Computed values

PBEsol ΔSCF on r²SCAN geometries gives an Al atom (bonded to 4 O at 1.74 to 1.79 Å; 2.9 Å into the amorphous Al2O3 from the electrode's outer plane) in a stack of amorphous Al2O3 sandwiched between two Pt(111) electrodes (remark: atoms' shifts narrowly missed their lab check; one small model of the interface; the oxide's binding energies are probably too high) a core-level Al 2p binding energy (from the Fermi level, calibrated to one measured line) of 73.56 eV.
LAK ΔSCF on r²SCAN geometries gives an Al atom (bonded to 4 O at 1.86 to 1.99 Å and 1 N at 1.92 Å; 2.1 Å into the amorphous Al2O3 from the electrode's outer plane) in a stack of non-crystalline Al2O3 confined between the (001) faces of two TiN electrodes (remark: atoms' shifts narrowly missed their lab check; one small model of the interface; the stack has a lower, rebuilt form; the oxide's binding energies are probably too high) a core-level Al 2p binding energy (from the Fermi level, calibrated to one measured line) of 76.04 eV.
PBEsol ΔSCF on r²SCAN geometries predicts that an Al atom (bonded to 8 Ti at 2.79 to 3.01 Å and 1 Hf at 3.12 Å; in the electrode's outer plane) in a stack of monoclinic HfO2(001) film with Ti3AlC(001) top and bottom electrodes (remark: atoms' shifts narrowly missed their lab check; one small model of the interface; the stack's own moments are left out) has a core-level Al 2p binding energy (from the Fermi level, calibrated to one measured line) of 72.40 eV.
LAK ΔSCF on r²SCAN geometries gives an Al atom (bonded to 4 O at 1.74 to 1.77 Å; 4.4 Å into the amorphous Al2O3 from the electrode's outer plane) in a stack of amorphous Al2O3 sandwiched between two Ru(0001) electrodes (remark: atoms' shifts narrowly missed their lab check; one small model of the interface; the stack has a lower, rebuilt form; the oxide's binding energies are probably too high) a core-level Al 2p binding energy (from the Fermi level, calibrated to one measured line) of 75.18 eV.